At the r2SCAN+rVV10 level, regular Al-O bonding site near the all-amorphous interface of Al2O3 on In3GaZn2O8 (0.1 Å into the amorphous In3GaZn2O8 from interface 1, total charge 0, reaction: Al-O + H2 → Al-H + H-O) (remark: one path at one site in one model; not checked against measurements) shows an EIS relative to neutral site + H2(g) of 0.53 eV, a transition-state energy relative to the isolated neutral site and gas-phase H2 of 2.72 eV and an energy of the reaction-path end point relative to the neutral site and H2 at infinite separation of 1.75 eV.
According to PBE0-D3(BJ), the gas-phase reaction Pt(acac)2 → Pt(acac) + acac (acac: acetylacetonate) (remark: not checked against measurements) has an enthalpy of reaction at 298 K of 459.7 kJ/mol and a ΔS_reaction (T = 298 K, P = 1 bar) of 243 J/(mol K).
At the r2SCAN level, As_Ir at the (111) CTB in Ir (Fm-3m) (remark: not checked against measurements) shows a ΔE_seg (site adjacent to the fault plane, nearest position, negative = segregation favored) of -0.155 eV.
According to r2SCAN+rVV10, a single layer of MoS2 in which 8.6 S per nm² have been exchanged for Cl (1.40 nm² cell) (remark: a rebuilt layer, which a real surface needn't reach) has a number of broken back bonds per cell of 4.
According to harmonic transition-state theory on RPBE//rev-vdW-DF2, loss of one F atom from adsorbed SiF3N(CH3)2 to the surface, forming SiF2N(CH3)2* and F*, on Si-terminated TaSi2(10-12) (remark: DFT didn't follow the whole path) has a log10 of the reverse rate constant in s⁻¹ at 300 °C, per site at unit coverages of -1.4 and a log10 of the reactive sticking probability at 300 °C of -17.5.
According to RPBE, a two-monolayer pseudomorphic Ta film on Mo(110) (remark: the added element's arrangement is assumed) has a workfunction of 4.84 eV.
According to r2SCAN+rVV10, a single adsorbed Ru atom at a B step on Ru(0001) with a triangular microfacet and an ordered Si in every third edge site (remark: functionals disagree on its spin; the slab's magnetism may be an artefact; the added element's arrangement is assumed) has an E_step − E_terrace (adatom at the lower step edge) of -0.529 eV.
At the r2SCAN level, wurtzite Al0.67Sc0.33N with 4.17% B on the cation sublattice (stress-free, one quasi-random Al30Sc16B2N48 cell, single domain) (remark: the same calculation in r2SCAN+rVV10 missed its lab check) shows a piezo coefficient d33 of 24.2 pm/V, a piezo coefficient d31 of -8.7 pm/V, a piezo coefficient d15 of -2.1 pm/V and an effective d33,f of a film clamped by its substrate, along c of 13.32 pm/V.
At the scalar-relativistic PBE0 level, the isolated neutral F–Tc diatomic system (lowest electronic state found, relative to the separate atoms) (remark: not checked against measurements) shows an interatomic potential at 0.2 Å of 7362.8 eV, an interatomic potential at 0.25 Å of 4587.5 eV, an interatomic potential at 0.3 Å of 2986.6 eV, an interatomic potential at 0.35 Å of 2030.7 eV, an interatomic potential at 0.4 Å of 1437.2 eV and an interatomic potential at 0.45 Å of 1049.4 eV.
According to PBE0-D3(BJ)//ωB97X-D3(BJ), the loss of NCO from Si(NCO)4 to give Si(NCO)3 in the gas phase (remark: not checked against measurements) has a bond dissociation energy (BDE) at 0 K of 5.19 eV.
According to RPBE//rev-vdW-DF2, CH2CCH2* → CH2C* + CH2* on Si-terminated IrSi(011) (lattice parameters b < a < c) (remark: not checked against measurements) has a ΔEr (each adsorbed species calculated separately) of 0.31 eV.
At the PBEsol level, hexagonal MgB2 (r2SCAN structure) shows a ρ₀λ product along a (constant mean free path approximation) of 8.39 ×10⁻¹⁶ Ω m², a product of bulk resistivity and electron mean free path for current along c, with constant mean free path of 10.6 ×10⁻¹⁶ Ω m² and a resistivity-mean free path product ρλ in the constant-λ approximation (from the orientationally averaged conductivity) of 9.01 ×10⁻¹⁶ Ω m².